At the r²SCAN with HSE06 band edges level, F on the Se site in BaCuSeF (#129) (in the growth limit that most favours this defect) (remark: further charges may be stable) shows a defect formation energy with E<sub>F</sub> halfway between the VBM and CBM of 1.84 eV. According to r2SCAN meta-GGA, a (10-10) slab of ScAgGe (#189) (outermost layer half a layer of ScAgGe, subsurface Ag) has a direction-averaged surface stress (tensile positive) of 0.9 N/m.